Pd1 Si2 Ti1 (P21/m) by PET-OMat-S (machine-learned potential) (remark: without LO-TO splitting) -> top optical phonon 457 cm⁻¹